## Sc3Co2Zn (P4/mmm), (101) surface, 8.9 Å film
DFT-r2SCAN results
density of electronic states g(E) within roughly 0.2 eV on either side of the Fermi level: 0.868 states/eV per atom

## (100) ordered W₀.₇₅Mo₀.₂₅ surface (P4/nmm, no. 129), 6.3 Å slab
DFT-r2SCAN results
γ_surf: 4.1 J/m2

## NiAu₅Cu₆ (Cmmm, no. 65)
EAM (force field) results
remark: without LO-TO splitting
highest optical phonon frequency at Γ: 208 cm⁻¹

## PdNi₆ (I4/mmm, no. 139), Co substituting for Ni (site 2 of 3), substituted fraction x = 1/30
DFT-PBEsol results
lattice parameter a: 2.527 Å
c-axis length: 24.24 Å
average distance from the dopant site to its 12 nearest neighbors: 2.460 Å
ΔV/V (per-atom volumes): 0.018 %

## (100) Li₂AcBS₄ surface (I-42m, no. 121), 15.8 Å slab
DFT-r2SCAN results
γ_surf: 0.8 J/m2

## tetragonal SiS2 (I-42d), Fe substituting for Si, 25% Fe
DFT-HSE06 results
lattice parameter a: 5.703 Å
c-axis length: 8.494 Å
average distance from the dopant site to its 4 nearest neighbors: 2.215 Å

## Ta2RuCoNi4 (Cmmm)
SevenNet-l3i5 (machine-learned potential) results
E_f: -0.3 eV per atom

## BSe (R3m), sheet, 1 layer
rev-vdW-DF2 results
ionisation energy: 5.8 eV

## (100) Ag₄Al₃ surface (Immm, no. 71), 6.1 Å slab
DFT (LDA) results
remark: doubtful
density of electronic states g(E) within roughly 0.2 eV on either side of the Fermi level: 0.400 states/eV per atom

## Pd5Ag (P4/mmm)
PET-MAD-S 1.6 (machine-learned potential) results
E_f: 0.0 eV per atom

## (010) double perovskite In₂MnNiO₆ surface, 10.6 Å slab
r2SCAN+rVV10 results
CBM depth below vacuum: 5.0 eV

## Fe2Ga3 (P-3m1), (0001) surface, 4.9 Å film
PBEsol+DMFT results
largest long-lived d-shell local moment in the paramagnetic state: 1.570 μ_B
largest instantaneous d-shell moment m_inst: 2.185 μ_B
ratio of the quasiparticle effective mass to the band mass: 4.147

## (100) PdZrAs₂ surface (P4/nmm, no. 129), 5.8 Å slab
DFT-PBEsol results
work function Φ: 4.6 eV

## CdInSbTe (R3m, no. 160), As substituting for Sb, substituted fraction x = 1/7
DFT-r2SCAN results
lattice parameter a: 4.601 Å
c-axis length: 22.72 Å
average distance from the dopant site to its 4 nearest neighbors: 2.662 Å
ΔV/V (per-atom volumes): -1.538 %

## HfZr₂N₃ (P2₁/m, no. 11)
MACE-MPA-0 (machine-learned potential) results
bulk modulus K: 257 GPa

## Mg2LaAu4Zn (R-3m), (10-10) surface, 3.9 Å film
r2SCAN+D3(BJ) results
γ_surf: 1.2 J/m2

## Zr₄SO₃H₄Br₄ (R3m, no. 160)
HSE06+D3 results
electron band mass: 1.54 mₑ

## CaRhO3 (Cmcm)
DFT-r2SCAN results
magnetic moment per atom: 0.2 Bohr magnetons per atom

## TiCo4Al5 (P4/mmm), Pd substituting for Co (site 2 of 2), 1 in 16
DFT-r2SCAN results
lattice parameter a: 2.823 Å
average distance from the dopant site to its 8 nearest neighbors: 2.528 Å
ΔV/V (per-atom volumes): 1.299 %

## (001) MoCoNi₂ surface (Cmcm, no. 63), 8.3 Å slab
TM results
density of electronic states g(E) within roughly 0.2 eV on either side of the Fermi level: 0.866 states/eV per atom

## (100) RhNi surface (I4₁/amd, no. 141), 5.4 Å slab
DFT-HSE06 results
density of electronic states g(E) within roughly 0.2 eV on either side of the Fermi level: 0.337 states/eV per atom
spin polarisation near the Fermi level: -45.71 %
maximum local spin moment: 1.196 μ_B

## Nb₄AuZnC₂ (P-6m2, no. 187), neutral vacancy on the Zn sublattice, supercell size: 32 atoms, reference: pure elements
BLYP results
remark: doubtful: it includes the strain energy of another functional's geometry
E_form: 1.8 eV

## WVO4 (P-421m), (001) surface, 11.1 Å film
DFT-r2SCAN results
density of electronic states g(E) within roughly 0.2 eV on either side of the Fermi level: 0.112 states/eV per atom
spin polarisation near the Fermi level: 67.25 %

## (100) UAsS surface (P4/nmm, no. 129), 3.8 Å slab
DFT-r2SCAN results
density of electronic states g(E) within roughly 0.2 eV on either side of the Fermi level: 0.703 states/eV per atom
spin polarisation near the Fermi level: 8.97 %
maximum local spin moment: 1.706 μ_B